Calculated properties

Q: What does PET-OMat-S (machine-learned potential) give for TiCuAl2 in I-4m2?
A: The ΔH_f is -0.24 eV per atom.

Q: What does PET-OMat-S (machine-learned potential) give for monoclinic W2Ru2CN in Pm, no. 6?
A: The ΔH_f is 0.11 eV per atom.

Q: What does DFT (LDA) give for orthorhombic YLuZrP3 in Cmcm, no. 63 (remark: doubtful: it includes the strain energy of another functional's geometry)?
A: The ΔH_f is -1.58 eV per atom.

Task: estimate the DFT (r2SCAN) result for monoclinic Ti2CrMn2Fe in C2/m, no. 12 (remark: doubtful).
Answer: ΔH_f -0.11 eV per atom

Task: estimate the MACE-MPA-0 (machine-learned potential) result for rhombohedral InGa2BN4 in R3m, no. 160.
Answer: ΔH_f -0.18 eV per atom

Q: What does PET-OMat-S (machine-learned potential) give for CoPt3Si8 in Cmmm?
A: The ΔH_f is -0.44 eV per atom.

Q: What does hybrid DFT (HSE06) give for trigonal In2Ga2SbAs3 in P3m1, no. 156?
A: The ΔH_f is -0.33 eV per atom.

Task: estimate the MS1 result for monoclinic Cd2Nb2S7 in C2/m, no. 12.
Answer: ΔH_f -0.63 eV per atom

Q: What does PET-OMAD-S (machine-learned potential) give for trigonal Ta3TiC2Sn2 in P3m1, no. 156?
A: The ΔH_f is -0.56 eV per atom.

Q: What does DFT (r2SCAN) give for rhombohedral Cd3ZnSe4 in R3m, no. 160?
A: The ΔH_f is -0.76 eV per atom.

Q: What does DFT (r2SCAN) give for CsYS2O8 in P-3m1?
A: The ΔH_f is -2.28 eV per atom.

Task: estimate the OFR2 result for monoclinic PbSnZn2Te4 in C2/m, no. 12 (remark: doubtful: it includes the strain energy of another functional's geometry).
Answer: ΔH_f -0.26 eV per atom

Task: estimate the DFT (r2SCAN) result for hexagonal RbTaSe2 in P-6m2, no. 187.
Answer: ΔH_f -1.02 eV per atom

Task: estimate the r2SCAN+SOC result for orthorhombic InAlB2Sb4 in Pmm2, no. 25.
Answer: ΔH_f 0.27 eV per atom

Task: estimate the DFT-PBEsol result for Tl2SnMg2Te4 in C2/m.
Answer: ΔH_f -0.48 eV per atom

Q: What does WC give for rhombohedral BeCdZn2Te4 in R3m, no. 160 (remark: doubtful: it includes the strain energy of another functional's geometry)?
A: The ΔH_f is -0.33 eV per atom.